lanthanum tetraphosphate (C222₁) by r²SCAN => La 5d electron count per atom (filled states) 1.0, occupied La 5d band center relative to the valence band maximum -3.13 eV, La 4f electron count per atom (filled states) 0.2, occupied La 4f band center relative to the valence band maximum -2.03 eV, P 3p electron count per atom (filled states) 1.1, occupied P 3p band center relative to the valence band maximum -5.17 eV
GdTa7O19 (P-6c2) by r²SCAN => O 2p electron count per atom (filled states) 4.9, occupied O 2p band center relative to the valence band maximum -2.38 eV
SrHfGe₂O₇ (C2) by r²SCAN => O 2p electron count per atom (filled states) 5.1, occupied O 2p band center relative to the valence band maximum -1.99 eV
Y4CoAg (F-43m) by r²SCAN => Y 4d electron count per atom (filled states) 2.1, barycentre of the filled part of the Y 4d band referenced to the Fermi energy -1.29 eV, Co 3d electron count per atom (filled states) 8.0, barycentre of the filled part of the Co 3d band referenced to the Fermi energy -1.37 eV, Ag 4d electron count per atom (filled states) 9.8, barycentre of the filled part of the Ag 4d band referenced to the Fermi energy -4.89 eV
TlCaPO₄ (P2₁/m) by r2SCAN+rVV10 => Tl 6s electron count per atom (filled states) 1.9, occupied Tl 6s band center relative to the valence band maximum -2.13 eV, Tl 6p electron count per atom (filled states) 0.5, occupied Tl 6p band center relative to the valence band maximum -2.62 eV, P 3p electron count per atom (filled states) 1.1, occupied P 3p band center relative to the valence band maximum -4.53 eV
C24H20FeN10O2 (P-1) by r2SCAN+rVV10 => Fe 3d electron count per atom (filled states) 6.1, occupied Fe 3d band center relative to the valence band maximum -3.35 eV, C 2p electron count per atom (filled states) 2.4, occupied C 2p band center relative to the valence band maximum -6.38 eV, O 2p electron count per atom (filled states) 5.1, occupied O 2p band center relative to the valence band maximum -6.33 eV
CuAu₃F₉ (C222₁) by r²SCAN => Cu 3d electron count per atom (filled states) 9.1, occupied Cu 3d band center relative to the valence band maximum -2.22 eV, Au 5d electron count per atom (filled states) 8.9, occupied Au 5d band center relative to the valence band maximum -2.86 eV, F 2p electron count per atom (filled states) 5.6, occupied F 2p band center relative to the valence band maximum -3.70 eV
LaAm3N4 (Cmmm) by r²SCAN => La 5d electron count per atom (filled states) 1.4, barycentre of the filled part of the La 5d band referenced to the Fermi energy -2.45 eV, La 4f electron count per atom (filled states) 0.2, barycentre of the filled part of the La 4f band referenced to the Fermi energy -2.16 eV, Am 6d electron count per atom (filled states) 1.4, barycentre of the filled part of the Am 6d band referenced to the Fermi energy -2.50 eV
PbPa₂MoO₈ (Cmmm) by r²SCAN => Pa 5f electron count per atom (filled states) 1.5, occupied Pa 5f band center relative to the valence band maximum -3.74 eV, Mo 4d electron count per atom (filled states) 3.7, occupied Mo 4d band center relative to the valence band maximum -3.42 eV, O 2p electron count per atom (filled states) 4.7, occupied O 2p band center relative to the valence band maximum -4.17 eV
MnFeSn₄ (I422) by r²SCAN => Mn 3d electron count per atom (filled states) 5.8, barycentre of the filled part of the Mn 3d band referenced to the Fermi energy -2.74 eV, Fe 3d electron count per atom (filled states) 6.8, barycentre of the filled part of the Fe 3d band referenced to the Fermi energy -2.53 eV, Sn 5s electron count per atom (filled states) 1.6, barycentre of the filled part of the Sn 5s band referenced to the Fermi energy -7.15 eV
Sr₂Pd₄GaSb₃ (P4̄m2) by r²SCAN => Sb 5s electron count per atom (filled states) 1.6, barycentre of the filled part of the Sb 5s band referenced to the Fermi energy -9.84 eV, Sb 5p electron count per atom (filled states) 3.7, barycentre of the filled part of the Sb 5p band referenced to the Fermi energy -3.27 eV
AgMnP₂Se₆ (C2) by r2SCAN+rVV10 => Ag 4d electron count per atom (filled states) 9.8, barycentre of the filled part of the Ag 4d band referenced to the Fermi energy -3.62 eV, Mn 3d electron count per atom (filled states) 5.3, barycentre of the filled part of the Mn 3d band referenced to the Fermi energy -3.33 eV, P 3p electron count per atom (filled states) 3.0, Se 4p electron count per atom (filled states) 4.5
C₁₁H₁₈N₂Sn (P1̄) by r2SCAN+rVV10 => Sn 5p electron count per atom (filled states) 1.4, occupied Sn 5p band center relative to the valence band maximum -3.65 eV, C 2p electron count per atom (filled states) 3.0, occupied C 2p band center relative to the valence band maximum -5.56 eV
CaGeF (R3̄m) by r²SCAN => Ge 4s electron count per atom (filled states) 1.5, occupied Ge 4s band center relative to the valence band maximum -8.35 eV, Ge 4p electron count per atom (filled states) 3.1, occupied Ge 4p band center relative to the valence band maximum -2.72 eV, F 2p electron count per atom (filled states) 5.8, occupied F 2p band center relative to the valence band maximum -6.95 eV
Mn₆GaAl (P4/mmm) by r²SCAN => Al 3p electron count per atom (filled states) 2.8, barycentre of the filled part of the Al 3p band referenced to the Fermi energy -3.24 eV
barium amide (I4₁/amd) by r²SCAN => Ba 5p electron count per atom (filled states) 6.0, occupied Ba 5p band center relative to the valence band maximum -11.31 eV, N 2p electron count per atom (filled states) 4.6, occupied N 2p band center relative to the valence band maximum -2.64 eV, H 1s electron count per atom (filled states) 0.4, occupied H 1s band center relative to the valence band maximum -5.79 eV
Na₃Ca₂PaSe₆ (C2/m) by r2SCAN+rVV10 => Pa 6d electron count per atom (filled states) 2.8, Pa 5f electron count per atom (filled states) 1.7, occupied Pa 5f band center relative to the valence band maximum -0.67 eV, Se 4p electron count per atom (filled states) 4.9, occupied Se 4p band center relative to the valence band maximum -1.19 eV
BaY(PO4)2 (C2/m) by r²SCAN => Ba 5p electron count per atom (filled states) 6.0, occupied Ba 5p band center relative to the valence band maximum -10.33 eV, Y 4d electron count per atom (filled states) 1.1, occupied Y 4d band center relative to the valence band maximum -3.66 eV, P 3p electron count per atom (filled states) 1.0, occupied P 3p band center relative to the valence band maximum -4.78 eV
KIn(SeO₃)₂ (Pnma) by r²SCAN => K 3p electron count per atom (filled states) 6.0, occupied K 3p band center relative to the valence band maximum -11.02 eV, In 5s electron count per atom (filled states) 0.5, occupied In 5s band center relative to the valence band maximum -5.67 eV, In 5p electron count per atom (filled states) 0.8, occupied In 5p band center relative to the valence band maximum -4.14 eV
Ca₃Zn₂Ge₂ (C2/m) by r²SCAN => Zn 3d electron count per atom (filled states) 10, barycentre of the filled part of the Zn 3d band referenced to the Fermi energy -7.51 eV, Ge 4s electron count per atom (filled states) 1.7, barycentre of the filled part of the Ge 4s band referenced to the Fermi energy -8.20 eV, Ge 4p electron count per atom (filled states) 4.0, barycentre of the filled part of the Ge 4p band referenced to the Fermi energy -2.01 eV
C₂₆H₂₈Cl₂CuN₄O₈ (P1̄) by r2SCAN+rVV10 => C 2p electron count per atom (filled states) 2.6, occupied C 2p band center relative to the valence band maximum -5.61 eV, O 2p electron count per atom (filled states) 4.7, occupied O 2p band center relative to the valence band maximum -4.04 eV, Cl 3p electron count per atom (filled states) 5.7, occupied Cl 3p band center relative to the valence band maximum -1.55 eV
Sr₄InBi₈ (Pmm2) by r2SCAN+rVV10 => In 5s electron count per atom (filled states) 1.4, barycentre of the filled part of the In 5s band referenced to the Fermi energy -5.36 eV, In 5p electron count per atom (filled states) 2.1, Bi 6s electron count per atom (filled states) 1.9, barycentre of the filled part of the Bi 6s band referenced to the Fermi energy -10.88 eV, Bi 6p electron count per atom (filled states) 3.7
TlCrHfSe₄ (P2/m) by r2SCAN+rVV10 => Se 4p electron count per atom (filled states) 4.6, occupied Se 4p band center relative to the valence band maximum -2.75 eV
ScRh2Ga (Fm-3m) by r²SCAN => Sc 3d electron count per atom (filled states) 1.8, barycentre of the filled part of the Sc 3d band referenced to the Fermi energy -3.03 eV, Rh 4d electron count per atom (filled states) 8.4, barycentre of the filled part of the Rh 4d band referenced to the Fermi energy -3.00 eV, Ga 4s electron count per atom (filled states) 1.2, barycentre of the filled part of the Ga 4s band referenced to the Fermi energy -7.42 eV